Within HISS+SOC, the (101) surface of Nb2WSi2 in P4/mbm (9.3 Å film) is found to have a calculated bandgap energy of 0.0 eV.
Within r2SCAN, an Y substitutional on In in rocksalt InP (1-in-16 replacement) is found to have a length of lattice vector a of 5.508 Å, a mean distance between the dopant and its 6 nearest neighbours of 2.827 Å and a change in cell volume per atom of 0.858 %.
Within PBEsol, a Se substitutional on Cl (4-fold site) in Cl2 Li1 Rb1 in Cmcm, No. 63 (1-in-24 replacement) is found to have a total spin moment per cell of 1 μB and a highest spin magnetic moment among all atomic sites of 0.579 μB.
A neutral Sr vacancy in BaSr2O in Fd-3m (32-atom cell) was studied in r2SCAN+rVV10, where its calculated gap between the highest occupied and lowest unoccupied levels equals 0.000 eV.